DFT results

Q: What does DFT-HSE06 give for the F–vacancy complex (F_O–V_O) in zircon-type HfSiO4 (minimum-energy configuration at every charge state) (remark: not checked against measurements)?
A: The (+3/+1) charge transition level above the VBM at -1.5% hydrostatic volume change is 3.176 eV, the (+3/+1) charge transition level above the VBM at +1.5% hydrostatic volume change is 3.351 eV, the thermodynamic transition level ε(+3/+1) relative to the valence band maximum under -2% biaxial strain in the (001) plane is 3.114 eV, the thermodynamic transition level ε(+3/+1) relative to the valence band maximum under +2% biaxial strain in the (001) plane is 3.389 eV, the Fermi level above EV at which the stable charge state changes between +3 and +1, for the lowest-energy defect orientation at -1% strain under uniaxial stress along [100] is 3.232 eV and the Fermi level above EV at which the stable charge state changes between +3 and +1, for the lowest-energy defect orientation at +1% strain under uniaxial stress along [100] is 3.304 eV.

Q: What does DFT-PBEsol give for Mg diffusing interstitially in HfO2 [Pca2_1] (path: the lowest for long-range travel along one line, charge +2) (remark: not checked against measurements)?
A: The E_mig is 2.23 eV, the activation volume for migration (positive when the barrier increases with pressure) is -1.0 Å3, the dE_m/dε for in-plane biaxial strain, (001) plane (ε > 0 in tension) is 20 meV/% and the strain derivative of the migration barrier for uniaxial stress along [100] (tensile strain positive) is -9 meV/%.

Q: What does ωB97M-V//ωB97X-D3(BJ) give for the gas-phase dissociative electron attachment e⁻ + Mo(tBu)F5 → MoF5⁻ + tBu (remark: not checked against measurements)?
A: The thermochemical threshold at 0 K is -2.47 eV.

Task: estimate the DFT-r2SCAN result for an In atom (bonded to 5 O; 3.79 Å from the defect) at an O vacancy holding one H (charge -1; as H on metal; the missing O was bonded to 3 In; nearest metals In at 2.1 Å, In at 2.2 Å, In at 2.4 Å, Ga at 2.9 Å and In at 3.5 Å) in a-InGaZnO (In:Ga:Zn = 10:1:1) (remark: not checked against measurements; a learned potential made the glass; it may ionize in a larger cell; metals trap two of the electrons, and in HSE06 such forms are almost never as stable as charge +1; includes a lasting rearrangement of the glass; without the cell's charged background, about 0.2 eV higher per unit of positive charge; with the core hole its sign may differ).
Answer: In 1s BE shift (initial state only) vs. mean In BE of the defect-free film -0.09 eV and initial-state contribution to the In 1s binding energy shift, referenced to the same atom with no defect present 0.03 eV

Task: estimate the transition-state theory with Eckart tunneling on ωB97M-V//ωB97X-D3(BJ) result for the gas-phase silylation Ti(N(CH3)2)3Cp + SiH4 → Ti(N(CH3)2)2(SiH3)Cp + HN(CH3)2 (remark: not checked against measurements).
Answer: common logarithm of the high-pressure limiting rate coefficient in cm³ molecule⁻¹ s⁻¹ at 100 °C -31.4, common logarithm of the high-pressure limiting rate coefficient in cm³ molecule⁻¹ s⁻¹ at 200 °C -27.6, common logarithm of the high-pressure limiting rate coefficient in cm³ molecule⁻¹ s⁻¹ at 300 °C -25.1 and common logarithm of the high-pressure limiting rate coefficient in cm³ molecule⁻¹ s⁻¹ at 400 °C -23.3

Q: What does rev-vdW-DF2 give for the reaction TiH(NH2)* → TiH* + NH2* on N/Ti-terminated TiN(100) (remark: this method missed its lab check)?
A: The energy barrier for the surface reaction from the adsorbed initial state is 1.99 eV.

Task: estimate the rev-vdW-DF2//r2SCAN+rVV10 result for the reaction OH* + triazole → C2H2N3* + H2O (triazole = 1,2,4-triazole) on methylated amorphous SiO2 (a model of SiOCH), with 2.8 Si-CH3 and 1.4 OH per nm² (1.45 nm² cell) (remark: r2SCAN+rVV10 missed its lab check on barriers; one patch of a glass that a learned potential made; the slab may have a lower form).
Answer: activation barrier from the adsorbed state 1.45 eV and transition-state level, with the zero of energy at the separated reactants 0.50 eV

Task: estimate the HISS result for self-trapped holes (a peroxide at charge +2) in amorphous In-Zn oxide (In:Zn = 5:1) (on atoms within a few Å of an O site at the top of the valence band, originally bonded to Zn at 1.94 Å, In at 2.08 Å, In at 2.11 Å, Zn at 2.18 Å, Fermi level at the conduction band minimum, against the perfect film) (remark: a learned potential made the glass; not checked against measurements, and a related check on crystals missed; one site in one model).
Answer: defect formation energy E^f[X^q] for q = +2 2.66 eV

Q: What does ωB97M-V//ωB97X-D3(BJ) give for the Te⁻ + I dissociation channel of gas-phase TeI⁻ (remark: not checked against measurements)?
A: The dissociation energy D_0 is 2.14 eV.

Task: estimate the r2SCAN-D4//ωB97X-D3(BJ) result for the gas-phase ion-pair formation e⁻ + Ru(allyl)Br(CO)3 → RuBr(CO)3⁻ + allyl⁺ + e⁻ (remark: not checked against measurements).
Answer: thermochemical threshold at 0 K 7.75 eV

Task: estimate the DFT-PBEsol result for Zn in hcp Ru at the symmetric tilt grain boundary with boundary plane (11-23) and rotation axis [1-100] (one impurity atom per 0.83 nm²) (remark: only its sign in r2SCAN was checked against measurements).
Answer: Rice-Wang strengthening energy per solute atom (positive = strengthening, negative = embrittling), solute in its most stable site on either fracture surface -1.11 eV

Q: What does DD-PBE0 on HSE06 geometries give for F at the O position (F_O) in cubic Y2O3 (charge 0, spin 1/2, about C1 symmetry, nucleus: Y with 5 O at 2.21 to 2.37 Å and 1 F at 2.60 Å, with the most spin) (remark: hardly checked against measurements for such a metal; this charge is never the stable one; the orbital term is left out, and may be large; the isotropic part lacks core polarization)?
A: The ⁸⁹Y Fermi contact coupling a_iso is -67.9 MHz and the Y-89 axial HFCC b (A∥ = a_iso + 2b) is -3.04 MHz.

Q: What does HSE06 on r2SCAN geometries give for an O atom (bonded to 1 Ga and 3 Zn at 1.84 to 2.21 Å) in reduced-density amorphous InGaZnO4 (ρ = 5.53 g cm⁻³) (quenched structure 5, no defects) (remark: such values missed their lab check; a learned potential made the glass)?
A: The oxygen-17 quadrupolar coupling C_Q is -4.63 MHz.

Task: estimate the rev-vdW-DF2 result for an adlayer of atomic N on Hf/N-terminated HfN(100) (1.03 nm² cell) (remark: the surface itself rearranges; the program warned about an electronic state; may be far too high, as forms that rebuild the surface were set aside).
Answer: work function for an areal density of 5.8 adsorbates per nm² 5.38 eV, average Bader charge per adsorbate at a coverage of 5.8 nm⁻² -1.17 e, work function for an areal density of 7.8 adsorbates per nm² 4.73 eV, average Bader charge per adsorbate at a coverage of 7.8 nm⁻² -1.13 e, work function for an areal density of 9.7 adsorbates per nm² 5.01 eV and average Bader charge per adsorbate at a coverage of 9.7 nm⁻² -1.11 e

Q: What does DFT-r2SCAN give for Ta on Si's site in β-Si3N4 [P63/m] (net spin 0 μB at charge +1 and 1 μB at charge 0) (remark: such values missed their lab check)?
A: The PL FWHM (0 K, electron capture, initial charge +1) is 0.49 eV and the emission bandwidth at 0 K for hole capture by a center of charge 0 is 0.51 eV.

Q: What does ωB97M-V/C-PCM//B3LYP-D4 give for the aqueous cleavage of the Si-O bond of Si(OH)3-OB(OH)3⁻ (a cluster model of borosilicate glass) by HF with H3O⁺ (explicit solvation by 3 extra waters, 1 molar etchant in preassociated form, associative channel) (remark: this method missed its lab check)?
A: The ΔGRC relative to isolated reactants (T = 25 °C) is -64.3 kJ mol⁻¹, the ΔG_TS1 relative to the sum of the isolated reactants (Si–F bond making, T = 25 °C) is -10.2 kJ mol⁻¹, the ΔG for forming the first intermediate, an adduct, from the separate reactants at 25 °C is -22.2 kJ mol⁻¹, the ΔG of the second intermediate vs. separated reactants (adduct, 25 °C) is -39.6 kJ mol⁻¹, the free energy of the third activated complex (H transfer) relative to the sum of the individual reactant free energies at 25 °C is -33.5 kJ mol⁻¹ and the free energy of adduct intermediate IM3 with respect to the isolated reactants at 25 °C is -32.8 kJ mol⁻¹.

Task: estimate the transition-state theory on rev-vdW-DF2//r2SCAN+rVV10 result for the reaction [C4H9O3P]H* + Hf(OtBu)4 → [C4H9O3P]Hf(OtBu)3* + tBuOH (Hf(OtBu)4 = tetrakis(tert-butoxo)hafnium) at a full inhibitor layer of butylphosphonic acid (bound by BuPO3H2 → PC4H10O3* + ½ H2; 5.4 per nm²), less one molecule per cell, on bare copper(111) (1.48 nm² surface unit cell, gas-phase pressure of 10 Pa) (remark: not checked against measurements; a chelated product may be lower; a higher saddle may lie on the way; a product has no bond to the surface, and might desorb; an unconfirmed saddle; the reference layer relaxed to a lower form; the separated products may be too high; with estimated vibrations).
Answer: base-10 logarithm of the per-site net rate in s⁻¹ at 150 °C, assuming no competing reactions -34.3, base-10 logarithm of the per-site net rate in s⁻¹ at 250 °C, assuming no competing reactions -28.6 and base-10 logarithm of the per-site net rate in s⁻¹ at 350 °C, assuming no competing reactions -24.7

Task: estimate the ωB97M-V//ωB97X-D3(BJ) result for the gas-phase dissociation 1-C4H8⁺ → allyl⁺ + CH3 (parent molecule: 1-butene, allyl: allyl radical) (remark: not checked against measurements).
Answer: dissociation energy D_0 1.90 eV

Task: estimate the rev-vdW-DF2 result for Cl/NbSi2(10-12) adlayer system with atomic Cl on the Si termination (periodic surface cell of 1.53 square nanometres) (remark: the surface itself rearranges).
Answer: work function for an areal density of 6.5 adsorbates per nm² 5.18 eV, average Bader charge per adsorbate at a coverage of 6.5 nm⁻² -0.70 e, work function for an areal density of 7.8 adsorbates per nm² 5.55 eV, average Bader charge per adsorbate at a coverage of 7.8 nm⁻² -0.67 e, work function for an areal density of 9.1 adsorbates per nm² 5.21 eV and average Bader charge per adsorbate at a coverage of 9.1 nm⁻² -0.68 e

Task: estimate the transition-state theory on r2SCAN+rVV10 result for one He atom in a-SiN:H ([H] = 20 at.%, cell composition Si44N62H26) (remark: not checked against measurements; the glass is a bond-switching model; uncertain by an order of magnitude or more; a real film may be far more permeable).
Answer: log10 permeability in mol/(m s Pa) at 25 °C (dilute-gas limit, median of 5 cells) -25.7, log10 permeability in mol/(m s Pa) at 200 °C (dilute-gas limit, median of 5 cells) -21.1 and log10 permeability in mol/(m s Pa) at 400 °C (dilute-gas limit, median of 5 cells) -18.8

Task: estimate the DD-RSH-CAM result for La at the Hf position (La_Hf) in ordered Hf0.5Zr0.5O2 [P-1] (chemically ordered alloy) (remark: less sure for a partly filled d or f shell; this method missed its lab check).
Answer: charge-state transition level (+1/−1) referenced to the VBM 1.60 eV and charge-state transition level (+1/−1) under the CBM 4.92 eV

Task: estimate the r2SCAN-D4//ωB97X-D3(BJ) result for the gas-phase dissociative ionization e⁻ + Zr(OEt)4 → Zr(OEt)3⁺ + OEt + 2 e⁻ (remark: not checked against measurements; a structure keeps a stray imaginary mode).
Answer: thermochemical threshold at 0 K 10.30 eV

Q: What does B2GP-PLYP-D3(BJ)//ωB97X-D3(BJ) give for the gas-phase dissociative ionization e⁻ + Ru(acac)2 → Ru(acac) + acac⁺ (rearranged) + 2 e⁻ (acac: acetylacetonato) (remark: not checked against measurements; a ground state's spin is unsure)?
A: The thermochemical threshold at 0 K is 13.00 eV.

Q: What does DD-r2SCAN give for Cd on Si's site in zinc-blende SiGe [F-43m] (an ordered alloy, in its lowest form at each charge) (remark: the spin is unsure; not checked against measurements)?
A: The P_min (q = 0), lowest principal value of the elastic dipole tensor Pij (P > 0 for expansion) is 3.6 eV, the median of the three elastic dipole tensor eigenvalues for the defect with charge 0 (positive when the crystal tends to expand) is 3.6 eV and the largest eigenvalue of the defect force-dipole tensor at charge 0 (positive when the defect expands the lattice) is 11.4 eV.